Relaxed structures from a DFT study of S on Al's site at the 1/2⟨110⟩ 60° dislocation in Al (Fm-3m)

They can include metastable forms and reference structures, such as a clean host or a free molecule. Learned potentials proposed many of the starting structures, and made any amorphous part.

The defect in the dipole's cell (Al629S), relaxed in PBEsol with the first 426 atoms held:
630
Lattice="43.3893 0 -0.7098 1.2841 27.7781 0.7352 0 0 8.5178" pbc="T T T"
Al 42.283 10.453 -0.291
Al 39.009 12.646 -0.262
Al 24.313 5.518 -0.17
Al 40.767 8.048 -0.192
Al 37.442 10.248 -0.186
Al 37.671 3.33 -0.068
Al 29.294 5.449 -0.14
Al 34.268 5.519 -0.109
Al 39.254 5.678 -0.104
Al 26.018 7.792 -0.125
Al 30.944 7.769 -0.119
Al 21.109 7.94 -0.125
Al 35.867 7.873 -0.133
Al 27.684 10.086 -0.096
Al 32.569 10.109 -0.125
Al 22.811 10.21 -0.08
Al 41.154 1.187 -0.003
Al 42.734 3.523 -0.03
Al 2.209 8.272 0.344
Al 3.698 10.674 0.251
Al 0.896 5.864 0.652
Al 2.873 1.386 0.794
Al 4.491 3.717 0.83
Al 44.328 24.488 0.819
Al 40.845 26.63 0.753
Al 41.233 19.77 0.943
Al 42.745 22.14 0.854
Al 8.019 1.49 0.991
Al 42.991 15.171 1.014
Al 39.718 17.365 1.043
Al 18.273 1.177 1.109
Al 13.153 1.408 1.09
Al 9.747 3.768 1.118
Al 6.125 5.994 1.135
Al 41.42 12.756 1.096
Al 20.053 3.373 1.179
Al 14.944 3.61 1.175
Al 21.814 5.596 1.242
Al 43.195 8.152 1.166
Al 39.868 10.345 1.187
Al 36.594 12.546 1.214
Al 35.153 3.246 1.332
Al 26.805 5.466 1.262
Al 31.78 5.468 1.298
Al 36.758 5.592 1.316
Al 16.768 5.804 1.251
Al 41.759 5.77 1.322
Al 11.492 6.012 1.274
Al 28.48 7.762 1.299
Al 33.406 7.808 1.298
Al 23.559 7.853 1.292
Al 18.676 8.045 1.302
Al 38.322 7.954 1.264
Al 13.914 8.303 1.338
Al 25.244 10.131 1.331
Al 30.127 10.079 1.312
Al 35.008 10.167 1.269
Al 38.609 1.086 1.392
Al 40.196 3.424 1.367
Al 9.278 8.399 1.398
Al 20.391 10.314 1.353
Al 15.6 10.571 1.396
Al 22.07 12.585 1.393
Al 17.28 12.84 1.433
Al 10.841 10.766 1.463
Al 12.485 13.056 1.479
Al 18.94 15.113 1.468
Al 14.131 15.335 1.505
Al 9.285 15.421 1.545
Al 15.8 17.611 1.541
Al 2.543 26.828 1.519
Al 4.59 8.361 1.597
Al 6.091 10.733 1.584
Al 7.673 13.087 1.55
Al 4.438 15.35 1.617
Al 1.169 17.57 1.647
Al 6.042 17.709 1.586
Al 10.927 17.733 1.557
Al 2.744 19.945 1.594
Al 17.502 19.881 1.586
Al 12.593 20.028 1.586
Al 7.667 20.05 1.58
Al 4.342 22.299 1.57
Al 14.298 22.302 1.631
Al 9.317 22.37 1.6
Al 5.97 24.639 1.578
Al 7.621 26.969 1.622
Al 2.851 12.971 1.67
Al 16.026 24.549 1.694
Al 10.992 24.67 1.651
Al 12.698 26.944 1.728
Al 1.298 10.569 1.763
Al 17.784 26.762 1.766
Al 1.9 3.621 2.147
Al 0.314 1.288 2.159
Al 3.465 5.945 2.217
Al 41.802 24.394 2.223
Al 43.389 26.731 2.198
Al 5.437 1.463 2.298
Al 43.678 19.864 2.326
Al 7.12 3.751 2.441
Al 43.83 12.869 2.449
Al 42.132 17.473 2.403
Al 15.714 1.298 2.523
Al 10.59 1.477 2.476
Al 42.283 10.453 2.548
Al 40.58 15.061 2.495
Al 17.508 3.488 2.596
Al 12.357 3.721 2.583
Al 40.767 8.048 2.648
Al 39.009 12.646 2.577
Al 29.294 5.449 2.7
Al 24.312 5.518 2.669
Al 34.268 5.519 2.73
Al 19.304 5.694 2.663
Al 39.254 5.678 2.736
Al 14.176 5.92 2.684
Al 8.78 6.023 2.666
Al 26.018 7.792 2.714
Al 30.943 7.769 2.72
Al 21.109 7.94 2.714
Al 35.867 7.873 2.706
Al 16.274 8.166 2.736
Al 27.684 10.086 2.743
Al 32.569 10.109 2.714
Al 37.442 10.248 2.653
Al 41.154 1.187 2.837
Al 37.671 3.33 2.771
Al 42.734 3.523 2.809
Al 11.592 8.408 2.785
Al 22.811 10.21 2.76
Al 17.988 10.436 2.791
Al 13.221 10.698 2.846
Al 19.672 12.708 2.832
Al 6.946 8.365 2.88
Al 8.466 10.761 2.934
Al 14.886 12.964 2.875
Al 10.078 13.096 2.929
Al 16.541 15.235 2.907
Al 11.711 15.399 2.942
Al 18.22 17.507 2.947
Al 5.264 13.044 3.023
Al 6.861 15.402 2.995
Al 3.602 17.651 3.031
Al 8.484 17.739 2.988
Al 13.367 17.689 2.969
Al 5.204 20.01 3.003
Al 15.051 19.967 3.008
Al 10.131 20.057 3.002
Al 1.852 22.226 2.984
Al 6.83 22.35 3.002
Al 11.806 22.353 3.037
Al 3.457 24.572 2.968
Al 8.481 24.676 3.034
Al 5.082 26.911 2.983
Al 3.698 10.674 3.091
Al 2.017 15.271 3.087
Al 16.796 22.224 3.058
Al 13.506 24.626 3.097
Al 10.161 26.978 3.105
Al 2.209 8.272 3.184
Al 15.237 26.868 3.173
Al 0.896 5.864 3.491
Al 2.873 1.386 3.633
Al 40.845 26.63 3.592
Al 4.491 3.717 3.669
Al 42.745 22.14 3.694
Al 44.328 24.488 3.658
Al 8.019 1.49 3.83
Al 41.233 19.77 3.782
Al 18.273 1.177 3.948
Al 13.153 1.408 3.929
Al 41.42 12.756 3.935
Al 42.991 15.171 3.853
Al 39.718 17.365 3.882
Al 20.053 3.373 4.018
Al 14.944 3.61 4.014
Al 9.747 3.768 3.958
Al 6.125 5.994 3.974
Al 43.195 8.152 4.005
Al 39.868 10.345 4.027
Al 26.805 5.466 4.102
Al 31.78 5.468 4.137
Al 21.814 5.596 4.082
Al 16.768 5.804 4.09
Al 11.492 6.012 4.114
Al 28.48 7.762 4.138
Al 33.406 7.808 4.137
Al 23.559 7.853 4.131
Al 18.676 8.045 4.142
Al 38.322 7.954 4.104
Al 35.008 10.167 4.108
Al 36.594 12.546 4.053
Al 38.609 1.086 4.231
Al 35.153 3.246 4.171
Al 40.196 3.424 4.206
Al 36.758 5.592 4.155
Al 41.759 5.77 4.161
Al 13.914 8.303 4.177
Al 9.278 8.399 4.238
Al 25.244 10.131 4.17
Al 30.127 10.079 4.152
Al 20.391 10.314 4.192
Al 15.6 10.571 4.235
Al 22.07 12.585 4.233
Al 10.841 10.766 4.302
Al 17.28 12.84 4.272
Al 12.485 13.056 4.318
Al 18.94 15.113 4.308
Al 14.131 15.335 4.344
Al 4.59 8.361 4.436
Al 6.091 10.733 4.423
Al 7.673 13.087 4.389
Al 9.285 15.421 4.384
Al 15.8 17.611 4.38
Al 6.042 17.709 4.425
Al 10.927 17.733 4.397
Al 2.744 19.945 4.433
Al 17.502 19.881 4.426
Al 12.593 20.028 4.425
Al 7.667 20.05 4.419
Al 4.342 22.299 4.409
Al 9.317 22.37 4.44
Al 5.97 24.639 4.417
Al 2.543 26.828 4.358
Al 2.851 12.971 4.509
Al 4.438 15.35 4.456
Al 1.169 17.57 4.487
Al 14.298 22.302 4.47
Al 16.026 24.549 4.533
Al 10.992 24.67 4.49
Al 7.621 26.969 4.461
Al 1.298 10.569 4.602
Al 17.784 26.762 4.605
Al 12.698 26.944 4.567
Al 0.314 1.288 4.998
Al 1.9 3.621 4.986
Al 43.389 26.731 5.037
Al 5.437 1.463 5.137
Al 3.465 5.945 5.056
Al 41.802 24.394 5.062
Al 42.132 17.473 5.243
Al 43.678 19.864 5.165
Al 10.59 1.477 5.316
Al 7.12 3.751 5.281
Al 43.83 12.869 5.289
Al 40.58 15.061 5.334
Al 15.714 1.298 5.362
Al 17.508 3.488 5.436
Al 12.357 3.721 5.422
Al 42.283 10.453 5.387
Al 39.009 12.646 5.417
Al 29.294 5.449 5.539
Al 24.312 5.518 5.508
Al 19.304 5.694 5.502
Al 14.176 5.92 5.523
Al 8.78 6.023 5.506
Al 35.867 7.873 5.545
Al 40.767 8.048 5.487
Al 37.442 10.248 5.493
Al 37.671 3.33 5.61
Al 42.734 3.523 5.648
Al 34.268 5.519 5.57
Al 39.254 5.678 5.575
Al 26.018 7.792 5.553
Al 30.944 7.769 5.56
Al 21.109 7.94 5.553
Al 16.274 8.166 5.576
Al 11.592 8.408 5.624
Al 27.684 10.086 5.582
Al 32.569 10.109 5.554
Al 22.811 10.21 5.599
Al 17.988 10.436 5.63
Al 41.154 1.187 5.676
Al 6.946 8.365 5.72
Al 13.221 10.698 5.685
Al 19.672 12.708 5.671
Al 14.886 12.964 5.714
Al 16.541 15.235 5.746
Al 8.466 10.761 5.773
Al 10.078 13.096 5.768
Al 6.861 15.402 5.835
Al 11.711 15.399 5.781
Al 18.22 17.507 5.787
Al 8.484 17.739 5.827
Al 13.367 17.689 5.809
Al 5.204 20.01 5.842
Al 15.051 19.967 5.847
Al 10.131 20.057 5.841
Al 1.852 22.226 5.823
Al 6.83 22.35 5.841
Al 3.457 24.572 5.807
Al 5.082 26.911 5.823
Al 3.698 10.674 5.93
Al 5.264 13.044 5.863
Al 2.017 15.271 5.926
Al 3.602 17.651 5.871
Al 16.796 22.224 5.897
Al 11.806 22.353 5.877
Al 13.506 24.626 5.936
Al 8.481 24.676 5.873
Al 10.161 26.978 5.945
Al 2.209 8.272 6.023
Al 15.237 26.868 6.012
Al 0.896 5.864 6.33
Al 40.845 26.63 6.432
Al 2.873 1.386 6.472
Al 4.491 3.717 6.508
Al 42.745 22.14 6.533
Al 44.328 24.488 6.497
Al 41.233 19.77 6.622
Al 8.019 1.49 6.669
Al 42.991 15.171 6.692
Al 39.718 17.365 6.722
Al 18.273 1.177 6.787
Al 13.153 1.408 6.769
Al 9.747 3.768 6.797
Al 6.125 5.994 6.814
Al 43.195 8.152 6.845
Al 41.42 12.756 6.775
Al 20.053 3.373 6.858
Al 14.944 3.61 6.853
Al 26.805 5.466 6.941
Al 21.814 5.596 6.921
Al 16.768 5.804 6.929
Al 38.322 7.954 6.943
Al 35.008 10.167 6.948
Al 39.868 10.345 6.866
Al 36.594 12.546 6.893
Al 35.153 3.246 7.01
Al 40.196 3.424 7.046
Al 31.78 5.468 6.976
Al 36.758 5.592 6.995
Al 41.759 5.77 7
Al 11.493 6.012 6.953
Al 28.48 7.762 6.977
Al 33.406 7.808 6.976
Al 23.559 7.853 6.971
Al 18.676 8.045 6.981
Al 13.914 8.303 7.016
Al 25.244 10.131 7.01
Al 30.127 10.079 6.991
Al 20.391 10.314 7.032
Al 38.609 1.086 7.071
Al 9.278 8.399 7.077
Al 15.6 10.571 7.074
Al 10.841 10.766 7.142
Al 22.07 12.585 7.072
Al 17.28 12.84 7.112
Al 18.94 15.113 7.147
Al 7.673 13.087 7.228
Al 12.485 13.056 7.157
Al 14.131 15.335 7.183
Al 9.285 15.421 7.223
Al 15.8 17.611 7.219
Al 10.927 17.733 7.236
Al 4.342 22.299 7.248
Al 2.543 26.828 7.197
Al 4.59 8.361 7.275
Al 6.091 10.733 7.262
Al 2.851 12.971 7.348
Al 4.438 15.35 7.295
Al 1.169 17.57 7.326
Al 6.042 17.709 7.265
Al 2.744 19.945 7.273
Al 17.502 19.881 7.265
Al 12.593 20.028 7.264
Al 7.667 20.05 7.258
Al 14.298 22.302 7.31
Al 9.317 22.37 7.279
Al 5.97 24.639 7.256
Al 10.992 24.67 7.33
Al 7.621 26.969 7.301
Al 1.298 10.569 7.442
Al 16.026 24.549 7.372
Al 17.784 26.762 7.445
Al 12.698 26.944 7.406
Al 0.314 1.288 7.838
Al 1.9 3.621 7.826
Al 3.465 5.945 7.895
Al 41.802 24.394 7.901
Al 43.389 26.731 7.876
Al 5.437 1.463 7.977
Al 43.678 19.864 8.005
Al 7.12 3.751 8.12
Al 43.83 12.869 8.128
Al 42.132 17.473 8.082
Al 15.714 1.298 8.202
Al 10.59 1.477 8.155
Al 40.58 15.061 8.174
Al 17.508 3.488 8.275
Al 12.357 3.721 8.262
Al 19.304 5.694 8.341
Al 8.78 6.023 8.345
Al 14.176 5.92 8.362
Al 16.274 8.166 8.415
Al 11.592 8.408 8.464
Al 17.988 10.436 8.47
Al 13.221 10.698 8.524
Al 19.672 12.708 8.511
Al 6.946 8.365 8.559
Al 8.466 10.761 8.613
Al 14.886 12.964 8.553
Al 10.078 13.096 8.607
Al 16.541 15.235 8.586
Al 11.711 15.399 8.621
Al 18.22 17.507 8.626
Al 13.367 17.689 8.648
Al 3.457 24.572 8.647
Al 5.264 13.044 8.702
Al 6.861 15.402 8.674
Al 3.602 17.651 8.71
Al 8.484 17.739 8.667
Al 5.204 20.01 8.681
Al 15.051 19.967 8.687
Al 10.131 20.057 8.68
Al 1.852 22.226 8.663
Al 16.796 22.224 8.737
Al 6.83 22.35 8.681
Al 11.806 22.353 8.716
Al 8.481 24.676 8.713
Al 5.082 26.911 8.662
Al 2.017 15.271 8.766
Al 13.506 24.626 8.776
Al 10.161 26.978 8.784
Al 15.237 26.868 8.852
Al 20.832 1.056 -0.303
Al 25.921 0.873 -0.243
Al 27.622 3.147 -0.17
Al 22.588 3.269 -0.228
Al 34.177 12.468 -0.162
Al 31.004 0.86 -0.123
Al 32.639 3.186 -0.105
Al 29.326 12.39 -0.092
Al 30.941 14.711 -0.106
Al 36.079 1 -0.047
Al 24.478 12.479 -0.048
Al 26.848 21.735 0.159
Al 23.673 24.214 0.288
Al 25.477 26.399 0.389
Al 28.91 24.146 0.471
Al 32.689 21.816 0.613
Al 30.635 26.338 0.555
Al 34.206 24.138 0.722
Al 35.764 26.457 0.703
Al 39.282 24.298 0.797
Al 37.75 21.957 0.853
Al 23.382 0.949 1.137
Al 38.168 14.954 1.135
Al 36.386 19.565 1.077
Al 28.469 0.839 1.242
Al 25.108 3.19 1.218
Al 34.905 17.153 1.181
Al 33.539 0.922 1.345
Al 30.133 3.146 1.285
Al 31.753 12.411 1.297
Al 33.349 14.771 1.259
Al 30.128 17.021 1.331
Al 31.635 19.397 1.334
Al 26.898 12.413 1.352
Al 28.531 14.699 1.353
Al 23.719 14.851 1.418
Al 25.376 17.11 1.431
Al 20.619 17.384 1.503
Al 27.009 19.361 1.482
Al 22.325 19.653 1.553
Al 24.337 21.897 1.627
Al 19.299 22.13 1.637
Al 26.282 24.065 1.703
Al 21.1 24.339 1.699
Al 22.908 26.519 1.78
Al 28.035 26.358 1.901
Al 30.162 21.783 1.993
Al 31.612 24.087 2.02
Al 33.209 26.382 2.068
Al 35.212 21.881 2.211
Al 36.743 24.209 2.194
Al 38.309 26.537 2.156
Al 40.254 22.045 2.282
Al 38.797 19.667 2.414
Al 20.831 1.059 2.536
Al 37.305 17.26 2.524
Al 25.923 0.87 2.603
Al 22.59 3.269 2.612
Al 35.761 14.852 2.618
Al 33.989 19.465 2.62
Al 30.996 0.856 2.717
Al 27.621 3.146 2.67
Al 32.638 3.183 2.735
Al 29.327 12.387 2.748
Al 34.176 12.47 2.676
Al 30.939 14.719 2.731
Al 32.508 17.078 2.686
Al 36.077 0.998 2.794
Al 24.478 12.479 2.792
Al 26.12 14.75 2.807
Al 27.755 17.018 2.812
Al 21.328 14.98 2.865
Al 23.001 17.245 2.89
Al 29.295 19.389 2.856
Al 24.685 19.511 2.937
Al 19.928 19.777 2.992
Al 27.142 21.764 2.993
Al 21.822 22.021 3.049
Al 23.672 24.211 3.131
Al 18.557 24.452 3.12
Al 25.474 26.401 3.226
Al 20.341 26.647 3.19
Al 28.924 24.004 3.254
Al 30.622 26.309 3.403
Al 32.663 21.836 3.498
Al 35.771 26.455 3.546
Al 34.185 24.14 3.56
Al 39.281 24.298 3.636
Al 37.747 21.956 3.691
Al 36.378 19.566 3.917
Al 23.383 0.944 3.975
Al 38.17 14.952 3.973
Al 34.904 17.155 4.019
Al 28.461 0.826 4.079
Al 30.129 3.143 4.126
Al 25.108 3.192 4.056
Al 31.754 12.411 4.135
Al 33.35 14.776 4.099
Al 33.534 0.916 4.183
Al 26.899 12.412 4.191
Al 28.533 14.7 4.194
Al 30.133 17.037 4.172
Al 31.629 19.418 4.186
Al 23.719 14.849 4.256
Al 25.371 17.101 4.274
Al 20.618 17.383 4.343
Al 26.989 19.365 4.313
Al 22.325 19.654 4.39
Al 24.445 21.899 4.448
Al 19.295 22.131 4.474
Al 26.277 24.08 4.528
Al 21.104 24.339 4.536
Al 22.899 26.526 4.619
Al 28.054 26.306 4.724
Al 29.947 21.79 4.757
Al 31.56 24.046 4.882
Al 33.195 26.368 4.909
Al 36.745 24.21 5.033
Al 38.31 26.536 4.997
Al 35.205 21.885 5.05
Al 40.254 22.044 5.121
Al 38.797 19.666 5.249
Al 25.925 0.867 5.436
Al 20.831 1.058 5.377
Al 37.307 17.257 5.361
Al 27.621 3.146 5.509
Al 22.588 3.268 5.452
Al 34.174 12.468 5.516
Al 35.762 14.851 5.454
Al 32.508 17.087 5.522
Al 33.993 19.464 5.462
Al 30.995 0.851 5.558
Al 36.076 0.999 5.632
Al 32.639 3.184 5.575
Al 29.328 12.389 5.587
Al 24.478 12.478 5.631
Al 26.119 14.747 5.648
Al 30.942 14.719 5.568
Al 27.753 17.016 5.648
Al 21.327 14.98 5.703
Al 23 17.247 5.734
Al 29.295 19.364 5.696
Al 24.678 19.51 5.778
Al 19.929 19.777 5.831
Al 27.131 21.773 5.807
Al 21.825 22.02 5.874
Al 23.677 24.213 5.961
Al 18.557 24.452 5.96
Al 20.341 26.647 6.029
Al 28.897 24.018 6.107
Al 25.482 26.398 6.061
Al 30.617 26.311 6.242
Al 32.622 21.834 6.313
Al 34.193 24.135 6.402
Al 35.76 26.453 6.387
Al 37.75 21.954 6.528
Al 39.282 24.298 6.475
Al 23.384 0.944 6.814
Al 38.17 14.953 6.814
Al 36.384 19.56 6.75
Al 28.459 0.841 6.919
Al 25.109 3.188 6.894
Al 33.348 14.772 6.934
Al 34.908 17.149 6.855
Al 33.535 0.916 7.02
Al 30.13 3.145 6.964
Al 26.897 12.41 7.032
Al 31.754 12.411 6.974
Al 28.528 14.695 7.032
Al 30.133 17.004 7.012
Al 31.633 19.422 7.03
Al 23.719 14.851 7.095
Al 25.376 17.109 7.116
Al 26.996 19.367 7.141
Al 20.619 17.383 7.182
Al 22.323 19.652 7.23
Al 24.342 21.891 7.275
Al 19.299 22.131 7.312
Al 26.277 24.081 7.382
Al 21.103 24.339 7.375
Al 22.906 26.522 7.459
Al 28.036 26.343 7.555
Al 31.567 24.029 7.703
Al 33.181 26.356 7.745
Al 38.309 26.539 7.835
Al 35.231 21.873 7.882
Al 36.75 24.212 7.871
Al 40.254 22.045 7.96
Al 38.798 19.666 8.09
Al 37.305 17.259 8.201
Al 35.761 14.852 8.294
Al 34.009 19.448 8.296
S 29.254 21.855 8.313
Al 32.512 17.072 8.36
Al 26.12 14.75 8.487
Al 21.329 14.98 8.542
Al 27.76 17.015 8.486
Al 29.32 19.386 8.509
Al 23.002 17.249 8.571
Al 24.681 19.519 8.62
Al 19.931 19.778 8.671
Al 21.813 22.022 8.72
Al 18.558 24.451 8.8
Al 20.341 26.647 8.868
